Calculated properties

Crystal & System & Method & Remark & Result \\
\hline
titanium interfacial diffusion at the coincidence-lattice interface of Ir(111) against O-terminated SiO2 α-quartz (0001) & matched at 13:4 surface cells, rotated by 13.9°, SiO2 strained by -0.4% and -0.4% & r²SCAN & this method missed its lab check; an idealized interface & diffusion activation energy along [-101], including any defect formation 2.15 eV; diffusion activation energy along [1-21], including any defect formation 2.15 eV; activation energy in the easiest direction minus the bulk value -2.28 eV; activation energy in the easiest direction minus the bulk value, plus the segregation energy -5.21 eV \\
Mg diffusion along the coincidence interface of Rh(111) with Si-terminated 3C-SiC(111) & matched at 4:3 surface cells, rotated by 30°, SiC strained by 0.7% and 0.7% & RPBE & the same calculation in r2SCAN missed its lab check; an idealized interface & diffusion activation energy along [-101], including any defect formation 2.97 eV; diffusion activation energy along [1-21], including any defect formation 2.97 eV; activation energy in the easiest direction minus the bulk value -0.35 eV; activation energy in the easiest direction minus the bulk value, plus the segregation energy -0.62 eV \\
diffusive transport of oxygen along the Al(111)/TiN(111) coincidence interface (TiN terminated by Ti) & matched at 13:12 surface cells, rotated by 16.1°, TiN strained by -1.7% and -1.7% & r²SCAN & this method missed its lab check; an idealized interface & diffusion activation energy along [-101], including any defect formation 1.08 eV; diffusion activation energy along [1-21], including any defect formation 1.08 eV; activation energy in the easiest direction minus the bulk value -0.15 eV; activation energy in the easiest direction minus the bulk value, plus the segregation energy -0.59 eV \\
Mo diffusion along the symmetric tilt grain boundary of hcp Ru with boundary plane (20-21) and tilt axis [1-210] & - & r²SCAN & this method missed its lab check & diffusion activation energy along [1-210], including any defect formation 3.07 eV; diffusion activation energy along [10-1-4], including any defect formation 4.34 eV; activation energy in the easiest direction minus the bulk value -2.19 eV; activation energy in the easiest direction minus the bulk value, plus the segregation energy -2.40 eV \\
Cl diffusion along the coincidence interface of Rh(111) with Al-terminated α-Al2O3(0001) & matched at 3:1 surface cells, rotated by 30°, Al2O3 strained by -2.2% and -2.2% & r²SCAN & this method missed its lab check; an idealized interface; the cell's two interfaces act on each other across the thin layer & diffusion activation energy along [-101], including any defect formation 2.15 eV; diffusion activation energy along [1-21], including any defect formation 2.15 eV; activation energy in the easiest direction minus the bulk value -0.59 eV; activation energy in the easiest direction minus the bulk value, plus the segregation energy -2.73 eV \\
diffusive transport of copper along the Rh(111)/TiN(111) coincidence interface (TiN terminated by Ti) & matched at 16:13 surface cells, rotated by 13.9°, TiN strained by -0.4% and -0.4% & r²SCAN & this method missed its lab check; an idealized interface; metastable, as the host can rebuild around the defect & diffusion activation energy along [-101], including any defect formation 3.25 eV; diffusion activation energy along [1-21], including any defect formation 3.25 eV; activation energy in the easiest direction minus the bulk value -0.19 eV; activation energy in the easiest direction minus the bulk value, plus the segregation energy -0.38 eV \\
Ru diffusion along the Σ11 symmetric tilt grain boundary of fcc Cu with boundary plane (113) and tilt axis [1-10] & - & RPBE & the same calculation in r2SCAN missed its lab check & diffusion activation energy along [1-10], including any defect formation 1.49 eV; diffusion activation energy along [33-2], including any defect formation 1.90 eV; activation energy in the easiest direction minus the bulk value -0.71 eV; activation energy in the easiest direction minus the bulk value, plus the segregation energy -0.68 eV \\
Zn diffusion along the Σ11 symmetric tilt grain boundary of fcc Rh with boundary plane (113) and tilt axis [1-10] & - & GGA-PBEsol & the same calculation in r2SCAN missed its lab check & diffusion activation energy along [1-10], including any defect formation 2.59 eV; diffusion activation energy along [33-2], including any defect formation 3.45 eV; activation energy in the easiest direction minus the bulk value -1.22 eV; activation energy in the easiest direction minus the bulk value, plus the segregation energy -1.37 eV \\